DFT results

r2SCAN meta-GGA predicts that monoclinic GdSbO₄ (space group C2/c) has a largest local moment of 6.86 μ_B, a saturation magnetization of 0.00 T and a magnetic energy difference ΔE = E_other − E_FM (lowest-energy other order) of -2 meV per magnetic atom.
r2SCAN meta-GGA gives monoclinic Mn₄Fe₃Al (space group Cm) a largest local moment of 3.64 μ_B, a saturation magnetization of 1.59 T and an absolute spin polarisation at the Fermi level of 38 %.
r2SCAN meta-GGA predicts that monoclinic Cu₁₆Zn₇CrSn₈S₃₂ (space group C2) (remark: the magnetic order is undecided) has a largest local moment of 3.27 μ_B, a saturation magnetization of 0.04 T and a magnetic energy difference ΔE = E_other − E_FM (lowest-energy other order) of 0.0 meV per magnetic atom.
r2SCAN meta-GGA gives tetragonal TiFePt₂ (space group P4/mmm) a largest local moment of 2.86 μ_B, a saturation magnetization of 0.40 T, an absolute spin polarisation at the Fermi level of 53 % and a magnetic energy difference ΔE = E_other − E_FM (lowest-energy other order) of 85 meV per magnetic atom.
r²SCAN+U predicts that tetragonal FeSbO₄ (space group I4₁md) has a largest local moment of 4.00 μ_B, a saturation magnetization of 0.00 T and a magnetic energy difference ΔE = E_other − E_FM (lowest-energy other order) of -102 meV per magnetic atom.
r²SCAN+U predicts that monoclinic TiWO₄ (space group P2/m) has a largest local moment of 0.86 μ_B, a saturation magnetization of 0.00 T and a magnetic energy difference ΔE = E_other − E_FM (lowest-energy other order) of -90 meV per magnetic atom.
r²SCAN0 predicts that Sr8Zr7VO24 (space group P-1) (remark: the magnetic order is undecided) has a largest local moment of 0.80 μ_B, a saturation magnetization of 0.00 T and a magnetic energy difference ΔE = E_other − E_FM (lowest-energy other order) of 0.0 meV per magnetic atom.
r2SCAN meta-GGA gives Ti4TaV (space group C2/m) a largest local moment of 1.97 μ_B, a saturation magnetization of 0.00 T, an absolute spin polarisation at the Fermi level of 0.00 % and a magnetic energy difference ΔE = E_other − E_FM (lowest-energy other order) of -144 meV per magnetic atom.
r²SCAN+U predicts that double perovskite NaNdMnWO₆ (remark: 4f moments left out) has a largest local moment of 4.16 μ_B, a saturation magnetization of 0.00 T and a magnetic energy difference ΔE = E_other − E_FM (lowest-energy other order) of -4.9 meV per magnetic atom.
r²SCAN+U predicts that monoclinic Cu₈Al₁₅VO₃₂ (space group C2/m) (remark: the magnetic order is undecided) has a largest local moment of 1.33 μ_B, a saturation magnetization of 0.04 T and a magnetic energy difference ΔE = E_other − E_FM (lowest-energy other order) of -21 meV per magnetic atom.
r2SCAN meta-GGA gives Hf3Cu4 (space group I4/mmm) (remark: the magnetic order is undecided) a largest local moment of 0.13 μ_B, a saturation magnetization of 0.03 T, an absolute spin polarisation at the Fermi level of 2 % and a magnetic energy difference ΔE = E_other − E_FM (lowest-energy other order) of 0.0 meV per magnetic atom.
HSE06 hybrid DFT predicts that Cs4Fe2O5 (space group C2/c) has a largest local moment of 3.65 μ_B, a saturation magnetization of 0.00 T and a magnetic energy difference ΔE = E_other − E_FM (lowest-energy other order) of -128 meV per magnetic atom.
r2SCAN meta-GGA gives monoclinic La₂Mn₂Si₂C (space group C2/m) a largest local moment of 2.44 μ_B, a saturation magnetization of 0.00 T, an absolute spin polarisation at the Fermi level of 0.00 % and a magnetic energy difference ΔE = E_other − E_FM (lowest-energy other order) of -143 meV per magnetic atom.
r2SCAN meta-GGA predicts that Rb4OsO4 (space group C2/m) has a largest local moment of 0.81 μ_B, a saturation magnetization of 0.00 T and a magnetic energy difference ΔE = E_other − E_FM (lowest-energy other order) of -1 meV per magnetic atom.
r²SCAN+rVV10 gives cubic Sc₃TiO (space group Pm3̄m) a largest local moment of 1.66 μ_B, a saturation magnetization of 0.00 T, an absolute spin polarisation at the Fermi level of 0.00 % and a magnetic energy difference ΔE = E_other − E_FM (lowest-energy other order) of -98 meV per magnetic atom.
r²SCAN+rVV10 gives rhombohedral KUBr₆ (space group R3̄) a largest local moment of 1.20 μ_B, a saturation magnetization of 0.00 T and a magnetic energy difference ΔE = E_other − E_FM (lowest-energy other order) of -1 meV per magnetic atom.